Computed values

When C9H10N6O9Zn [P-1, triclinic] is calculated with r²SCAN+rVV10, the shortest O–H distance is 0.97 Å, the shortest C–H distance is 1.08 Å, the shortest C–O distance is 1.23 Å, the shortest O–N distance is 1.23 Å, the nearest-neighbour N–N distance is 1.30 Å and the shortest C–N distance is 1.33 Å. We ran r²SCAN+U on VPO4 [Pnma, orthorhombic] and found that its mean V Bader volume is 8.3 Å^3, its mean P Bader volume is 2.7 Å^3 and its mean O Bader volume is 14.7 Å^3. When BiP4O12 [C2/c] is calculated with HSE06 hybrid DFT, the theoretical smallest direct gap is 1.28 eV and the theoretical Eg^SOC is 0.75 eV. We ran r2SCAN meta-GGA on AgGaAl4 [P2/c, monoclinic] and found that its mean Ag Bader volume is 21.8 Å^3, its mean Ga Bader volume is 20.1 Å^3 and its mean Al Bader volume is 14.5 Å^3. When Na3MnNp2Te6 [C2/m] is calculated with r²SCAN+rVV10, the shortest Mn–Te distance is 2.97 Å, the shortest Np–Te distance is 3.10 Å and the shortest Na–Te distance is 3.18 Å. When La2AlSi [Pmc21, orthorhombic] is calculated with r2SCAN meta-GGA, the volume is 27.8 A^3/atom. We ran r2SCAN meta-GGA on B2 YMg and found that its Y-4d N(EF) per eV per Y atom is 1.86. When NaV2O4 [Pmmn, orthorhombic] is calculated with r²SCAN+U, the mean Na Bader volume is 9.1 Å^3, the mean V Bader volume is 7.3 Å^3 and the mean O Bader volume is 14.7 Å^3. We ran r2SCAN meta-GGA on Mg5In2 [Ibam, orthorhombic] and found that its N(EF) is 0.35 per eV per atom. We ran r2SCAN meta-GGA on LiNpS2 [I41/amd, tetragonal] and found that its magnetic moment is 1.00 μ_B/atom. We ran r2SCAN meta-GGA on PuNiAsN [P4/nmm] and found that its theoretical energy gap is 0.00 eV. When BaCeI4 [C2/c, monoclinic] is calculated with r²SCAN+U, the largest sphere-integrated spin magnetisation is 1.40 Bohr magnetons. We ran r2SCAN meta-GGA on ordered GaAs0.25P0.75 [P-43m, cubic] and found that its conduction-band effective mass is 0.39 m_e. We ran r2SCAN meta-GGA on Hf2MnCo [P4/mmm] (remark: metallic, and in good metals electrons carry most of the heat) and found that its B/G ratio is 1.99, its longitudinal sound velocity is 4.61 km s⁻¹, its vt is 2.53 km s⁻¹, its average acoustic velocity is 2.82 km s⁻¹, its Debye temperature θD is 336 K and its minimum lattice thermal conductivity is 0.86 W/(m K). When C12H16N6O10 [P-1, triclinic] is calculated with r²SCAN+rVV10 shifted to the HSE06 gap, the index of refraction at 51° to the a-axis for a wavelength of 589 nm is 1.51, the principal refractive index at 589 nm (axis inclined 33° to c) is 1.87 and the RI at 589 nm (vibration direction 29° from b) is 1.91. When C8H18O4S4 [C2/c] is calculated with r²SCAN+rVV10, the shortest C–H distance is 1.09 Å, the shortest O–S distance is 1.44 Å, the nearest-neighbour C–C distance is 1.52 Å and the nearest-neighbour S–S distance is 2.00 Å. When Np2O2S [P-3m1] is calculated with r2SCAN meta-GGA, the number of electrons in occupied 6d states per Np atom is 1.4, the band center ε_6d − E_VBM of occupied Np states is -4.82 eV, the number of electrons in occupied 5f states per Np atom is 4.1, the band center ε_5f − E_VBM of occupied Np states is -0.47 eV, the number of electrons in occupied 2p states per O atom is 4.7 and the band center ε_2p − E_VBM of occupied O states is -4.98 eV. When C4H8Cl4O2Te [Cmcm] is calculated with r²SCAN+rVV10, the conduction-band effective mass is 1.60 m_e. When LiGeF5 [C2/c, monoclinic] is calculated with r2SCAN meta-GGA, the effective mass mn* for electrons 2° away from the c axis is 0.70 m_e and the electron mass transverse to that direction is 0.93 m_e. We ran r²SCAN shifted to the HSE06 gap on AgBiP2O7 [P21/c, monoclinic] and found that its static index of refraction (electronic only) is 1.82, its ion-clamped dielectric constant is 3.32, its real part of the complex refractive index at 589 nm is 1.85, its long-wavelength birefringence is 0.018, its Δn(589 nm) is 0.018 and its reciprocal dispersive power is 43. We ran r2SCAN meta-GGA on Ti3Pd2Zn2 [R-3m, rhombohedral] and found that its magnetic moment is 0.00 μ_B/atom. When Ir2AgZn9 [P4/mmm, tetragonal] is calculated with r2SCAN meta-GGA, the shortest Ir–Zn distance is 2.65 Å, the nearest-neighbour Zn–Zn distance is 2.65 Å and the shortest Ag–Zn distance is 2.71 Å. We ran r2SCAN meta-GGA on PbRu(PO4)2 [C2/m] and found that its number of electrons in occupied 3p states per P atom is 1.0, its band center ε_3p − E_VBM of occupied P states is -6.54 eV, its number of electrons in occupied 2p states per O atom is 5.0 and its band center ε_2p − E_VBM of occupied O states is -4.44 eV. When Mn3Zn5 [Cmmm] is calculated with r2SCAN meta-GGA, the unscreened Drude plasma frequency ħω_p is 4.23 eV, the minimum unscreened plasma energy over polarizations is 3.49 eV, the lowest plasmon energy is 13.81 eV, the −Re(ε)/Im(ε) at a wavelength of 633 nm is 0.26, the total solar absorptance of an opaque surface is 39 % and the visible light transmittance of a 10 nm film is 21 %. When CeCrGe3 [P63/mmc, hexagonal] is calculated with r2SCAN meta-GGA, the number of electrons in occupied 5d states per Ce atom is 2.2, the occupied Ce 5d band center relative to the Fermi level is -3.70 eV, the number of electrons in occupied 4f states per Ce atom is 1.2, the occupied Ce 4f band center relative to the Fermi level is -0.59 eV, the number of electrons in occupied 3d states per Cr atom is 5.1 and the occupied Cr 3d band center relative to the Fermi level is -2.35 eV. When C4H2CoN2O5S [P21, monoclinic] is calculated with r²SCAN+rVV10 shifted to the HSE06 gap, the direct-transition absorption onset at α = 1 × 10⁴ cm⁻¹ is 3.35 eV, the theoretical offset of the absorption onset above the band gap is 0.04 eV, the direct-transition absorption onset at α = 10 × 10⁴ cm⁻¹ is 3.49 eV, the 589 nm absorption coefficient due to k-conserving transitions is 0.00 per μm and the ideal solar conversion efficiency of a 0.5 micron thick PV cell without phonon-assisted absorption is 1.9 %. We ran r²SCAN+rVV10 shifted to the HSE06 gap on Sn2SF2 [C2/m, monoclinic] and found that its static index of refraction (electronic only) is 2.50, its ion-clamped dielectric constant is 6.27, its real part of the complex refractive index at 589 nm is 2.76, its long-wavelength birefringence is 0.506, its Δn(589 nm) is 0.732 and its direct-transition absorption onset at α = 1 × 10⁴ cm⁻¹ is 2.38 eV. When Eu(ClO4)3 [P63/m, hexagonal] is calculated with r2SCAN meta-GGA, the principal component of the electric field gradient at the chlorine site is -2.96 ×10²¹ V/m², the EFG asymmetry (Cl) is 0.14, the abs(CQ) for Cl is 5.84 MHz and the highest Cl NQR frequency is 2.93 MHz. When Tl2PaSbO6 [Fm-3m] is calculated with r2SCAN meta-GGA, the theoretical energy gap is 2.03 eV. When CaPt2Zn3 [P6/mmm, hexagonal] is calculated with r2SCAN meta-GGA, the DOS at EF with SOC is 0.34 per eV per atom and the cohesive energy with SOC is 3.48 eV atom⁻¹. We ran r2SCAN meta-GGA on Sc2Pt2Ga3Si [Cm, monoclinic] and found that its absorptive part of the interband relative permittivity at 3 eV is 15 and its absorptive part of the interband relative permittivity at 5 eV is 9.5. When Lu2PoO2 [I4/mmm, tetragonal] is calculated with HSE06 hybrid DFT, the theoretical energy gap is 0.80 eV.